First-principles data

Calculations on a Ru atom (bonded to 9 Ru at 2.56 to 2.73 Å and 1 Al at 2.60 Å; in the electrode's outer plane) in a stack of amorphous Al₂O₃ layer contacted on both sides by Ru(0001) with r2SCAN ΔSCF (remark: atoms' shifts narrowly missed their lab check; one small model of the interface; the stack has a lower, rebuilt form) yield a ΔEB(Ru 3d) relative to RuO₄ vapor (solid referred to the Fermi level, vapor to the vacuum level) of -15.61 eV and a Ru 3d core-level shift (CLS) with respect to the mean line inside the electrode of -0.47 eV.